First-principles data

Hf(OMe)4 adsorbed on bare θ-TaN(0001), ending in Ta, adsorbed as the whole molecule, 1.12 per square nanometre by r2SCAN+rVV10 (remark: partly dissociated, with a bond stretched by over 18%; the surface is metastable, as it has a lower form) -> shortest bond from adsorbate Hf to surface Ta 2.85 Å, shortest bond from adsorbate C to surface Ta 2.78 Å, shortest bond from adsorbate O to surface Ta 2.14 Å, shortest bond from adsorbate H to surface Ta 2.15 Å, largest change in Hf-O bond length on adsorption 0.383 Å, largest change in C-O bond length on adsorption 0.053 Å